DFT results

Compound & Method & Remark & ΔH_r(T = 298 K) [kJ mol⁻¹] \\
\hline
TaBr5 + (CH3)3CNH2 → Ta((CH3)3CNH)Br4 + HBr (protonolysis, gas phase) & PBE0-D3(BJ)//ωB97X-D3(BJ) & the same calculation in ωB97M-V missed its lab check on transition metals' reaction enthalpies & 13.1 \\